Calculated properties

formula, symmetry, system, theory, remark, surface energy [J/m2]
Sc5GeTe5, C2/m, "(100) surface, 12.1 Å film", HSE06, doubtful: it includes the strain energy of another functional's geometry, 1.0
(101̄0) cesium dibromoiodide surface, R3̄m, film 11.1 angstroms in thickness, r²SCAN+D4+SOC, doubtful: it includes the strain energy of another functional's geometry, 0.2
(112̄0) Sr₂Ag₆In surface, P3̄m1, film 12.3 angstroms in thickness, PBEsol, -, 0.8
(100) Pt₂CuGa surface, I4/mmm, film 4.0 angstroms in thickness, LDA, doubtful: it includes the strain energy of another functional's geometry, 2.3
CsBrF6, R-3m, "(11-20) surface, 5.8 Å film", PET-MAD-S 1.6 (machine-learned potential), -, 0.1
In6GaSn2, C2/m, "(001) surface, 10.1 Å film", r²SCAN, -, 0.4
GdFe2B2, I4/mmm, "(101) surface, 6.7 Å film", HSE06, doubtful: it includes the strain energy of another functional's geometry, 1.4
(100) MnNi₃ surface, I4/mmm, film 5.3 angstroms in thickness, PET-OMat-S (machine-learned potential), -, 2.3
Mn2ZnC, P63/mmc, "(10-10) surface, 9.7 Å film", MACE-MPA-0 (machine-learned potential), -, 2.3
(100) V₂PtSi₂ surface, P4/mbm, film 12.4 angstroms in thickness, PBEsol, -, 2.5
(100) Sr₂MgIn₂ surface, P4/mbm, film 15.8 angstroms in thickness, HISS, doubtful: it includes the strain energy of another functional's geometry, 0.6
BaCu2HfSe4, I222, "(010) surface, 11.5 Å film", MACE-MPA-0 (machine-learned potential), -, 0.1